Simulation summary

Within r2SCAN, tetragonal AuBa₂CoN (No. 123) (-1% biaxial strain in the (001) plane) is found to have an average DOS within approximately ±0.2 eV of the Fermi level of 0.438 states/eV per atom and a mean in-plane normal stress in the tension-positive convention of -1.435 GPa. Within N12, tetragonal Au₂Sn₂Sr (No. 129) (on the lattice of SrAu2Zn2) (remark: doubtful) is found to have an average DOS within approximately ±0.2 eV of the Fermi level of 0.413 states/eV per atom. Within PBEsol, orthorhombic HfPd₅ (No. 65) (on the lattice of MoPd5) is found to have an average DOS within approximately ±0.2 eV of the Fermi level of 0.438 states/eV per atom. tetragonal BN₃Zn₃ (No. 123) was studied in HSE06, where its average DOS within approximately ±0.2 eV of the Fermi level equals 0.022 states/eV per atom. Within MS-PBEl, tetragonal AlPd₄ (No. 87) (on the lattice of Ni4Al) is found to have an average DOS within approximately ±0.2 eV of the Fermi level of 0.509 states/eV per atom. orthorhombic CoNi₃Sc₄ (No. 25) was studied in vdW-DF3-opt2, where its average DOS within approximately ±0.2 eV of the Fermi level equals 0.809 states/eV per atom. rhombohedral BiGaO (No. 166) was studied in LDA, where its average DOS within approximately ±0.2 eV of the Fermi level equals 0.314 states/eV per atom. rhombohedral Ni₂SSe₂ (No. 166) (at 6 GPa) was studied in HSE06, where its average DOS within approximately ±0.2 eV of the Fermi level equals 0.430 states/eV per atom. Within rVV10, rhombohedral C₃Zr₄ (No. 166) is found to have an average DOS within approximately ±0.2 eV of the Fermi level of 0.359 states/eV per atom. Within PBEsol, tetragonal Co₄Rh (No. 87) (at 8 GPa) is found to have an average DOS within approximately ±0.2 eV of the Fermi level of 1.421 states/eV per atom, a spin polarisation near the Fermi level of -33.34 %, a largest atomic spin magnetic moment of 1.632 Bohr magnetons, a magneto-crystalline anisotropy energy per atom (positive values indicate an easy axis) of -0.007 meV per atom, a Ku of -0.097 MJ/m³ and an orbital magnetic moment of the most magnetic element of 0.070 Bohr magnetons. tetragonal NbP₂Si₂Zr (No. 99) was studied in MS-PBEl, where its average DOS within approximately ±0.2 eV of the Fermi level equals 0.220 states/eV per atom. orthorhombic Cr₅Ta₃ (No. 65) (+3% uniaxial strain along [010]) was studied in LDA, where its average DOS within approximately ±0.2 eV of the Fermi level equals 0.688 states/eV per atom. Within LDA, orthorhombic GeNbO₄ (No. 65) (+2% biaxial strain in the (001) plane) is found to have an average DOS within approximately ±0.2 eV of the Fermi level of 0.270 states/eV per atom. Within MS2, tetragonal Al₄CuRu (No. 123) (+2.25% biaxial strain in the (001) plane, other dimensions held) is found to have an average DOS within approximately ±0.2 eV of the Fermi level of 0.455 states/eV per atom. Within rev-vdW-DF2, monoclinic ReSe₃TeV (No. 6) (-3% biaxial strain in the (001) plane) is found to have an average DOS within approximately ±0.2 eV of the Fermi level of 0.408 states/eV per atom, a strain energy per atom of 20.55 meV per atom and a mean in-plane normal stress in the tension-positive convention of -5.286 GPa. Within HSEsol, Sc2C (P-3m1) (-0.75% biaxial strain in the (0001) plane) is found to have an average DOS within approximately ±0.2 eV of the Fermi level of 0.530 states/eV per atom, an avg. Fermi velocity vF of 2.718 10⁵ m/s, a strain energy per atom of 1.649 meV per atom and a mean in-plane normal stress in the tension-positive convention of -2.090 GPa. Sc5Ni (C2/m) (at 2 GPa) was studied in r2SCAN, where its average DOS within approximately ±0.2 eV of the Fermi level equals 1.233 states/eV per atom. Within PBEsol, trigonal CGe₃Pb₂ (No. 156) (on the lattice of Sn2Ge3C) is found to have an average DOS within approximately ±0.2 eV of the Fermi level of 0.177 states/eV per atom. Within GAM, Mn3Co4Al (Cmmm) (+0.75% biaxial strain in the (001) plane) is found to have an average DOS within approximately ±0.2 eV of the Fermi level of 1.125 states/eV per atom, a spin polarisation near the Fermi level of -7.96 % and a largest atomic spin magnetic moment of 3.040 Bohr magnetons. Ta3WCN2 (Imm2) was studied in LDA, where its average DOS within approximately ±0.2 eV of the Fermi level equals 0.317 states/eV per atom. hexagonal AgAs₂AuEu₂ (No. 187) (+3% uniaxial strain along [1-100]) was studied in PBEsol, where its average DOS within approximately ±0.2 eV of the Fermi level equals 1.469 states/eV per atom, its spin polarisation near the Fermi level equals 95.99 %, its largest atomic spin magnetic moment equals 6.573 Bohr magnetons, its strain energy per atom equals 6.356 meV per atom and its σ_uniaxial (tensile > 0) equals 3.043 GPa. SrAu2Ga2 (P4/nmm) was studied in HSE06, where its average DOS within approximately ±0.2 eV of the Fermi level equals 0.376 states/eV per atom. tetragonal AgIn₄Y₅ (No. 123) was studied in LDA, where its average DOS within approximately ±0.2 eV of the Fermi level equals 0.754 states/eV per atom. tetragonal AlCr₈ (No. 139) (+0.5% uniaxial strain along [001]) was studied in r2SCAN, where its average DOS within approximately ±0.2 eV of the Fermi level equals 0.699 states/eV per atom, its strain energy per atom equals 0.426 meV per atom and its σ_uniaxial (tensile > 0) equals 2.163 GPa. Within r2SCAN, TaOF2 (P4/mmm) is found to have an average DOS within approximately ±0.2 eV of the Fermi level of 0.443 states/eV per atom, an avg. Fermi velocity vF of 4.515 10⁵ m/s, a G_VRH of 46.82 GPa, a Hill Young's modulus EH of 127.5 GPa, a c11 of 331.5 GPa and a c12 of 26.09 GPa. Within r2SCAN+rVV10, orthorhombic Ag₄InSbSn₂ (No. 25) is found to have an average DOS within approximately ±0.2 eV of the Fermi level of 0.344 states/eV per atom. Within SCAN, hexagonal PtTe (No. 194) is found to have an average DOS within approximately ±0.2 eV of the Fermi level of 0.528 states/eV per atom and an avg. Fermi velocity vF of 7.098 10⁵ m/s. L12 FePd₃ (No. 221) was studied in r2SCAN, where its average DOS within approximately ±0.2 eV of the Fermi level equals 0.610 states/eV per atom, its avg. Fermi velocity vF equals 3.890 10⁵ m/s, its spin polarisation near the Fermi level equals -48.04 % and its largest atomic spin magnetic moment equals 3.504 Bohr magnetons. In the lab, FePd3 (Pm-3m) shows an ordered moment of 2.73 μB (Cu3Au type, for Fe, 300 K, neutron diffraction and magnetization). Within rev-vdW-DF2, rhombohedral MnPb₂Te₄ (No. 166) is found to have an average DOS within approximately ±0.2 eV of the Fermi level of 0.493 states/eV per atom, a spin polarisation near the Fermi level of 55.31 % and a largest atomic spin magnetic moment of 3.603 Bohr magnetons. Within r2SCAN+rVV10, tetragonal CoLaNiSn₂ (No. 129) is found to have an average DOS within approximately ±0.2 eV of the Fermi level of 0.687 states/eV per atom, a spin polarisation near the Fermi level of -15.90 % and a largest atomic spin magnetic moment of 1.236 Bohr magnetons. cubic MoNb (No. 221) was studied in LDA, where its average DOS within approximately ±0.2 eV of the Fermi level equals 0.556 states/eV per atom, its avg. Fermi velocity vF equals 8.865 10⁵ m/s, its G_VRH equals 89.94 GPa, its Hill Young's modulus EH equals 240.2 GPa, its c11 equals 423.8 GPa and its c12 equals 152.4 GPa. Within r2SCAN, trigonal As₂Sc₃Se (No. 164) (+0.5% uniaxial strain along [11-20]) is found to have an average DOS within approximately ±0.2 eV of the Fermi level of 0.284 states/eV per atom, a strain energy per atom of 0.189 meV per atom and a σ_uniaxial (tensile > 0) of 0.682 GPa.